Computed values

Crystal & Case & Method & Remark & Result \\
\hline
Si3Ge (P-4m2) with N on 2.08% of the Si sites (7.5×10²⁰ cm⁻³) & ordered alloy, periodic array of neutral dopants, site beside 4 Si, at the undoped r2SCAN lattice, site symmetry m, no spin-orbit coupling & LAK on r2SCAN geometries & not checked against measurements; other states lie between the host-like edges & computed E$_g$ between filled and empty bands (doped supercell, sampled k-points) 0.809 eV \\
Si(001)-(2×1):H surface & band of the twist of GeH2 bonded to two Si (mixed with the wag of GeH2 bonded to two Si; one mode per cell) at the reacting site before the step H* + H* → H2(g) (with one atom from each of two neighbouring top atoms that aren't dimerised (SiH-H and GeH-H); each site atom also has an outer H), 2.4 nm² cell & r2SCAN+rVV10 & - & harmonic vibrational frequency 573 cm^-1; vibrational wavenumber in the harmonic approximation with hydrogen exchanged for deuterium 407 cm^-1 \\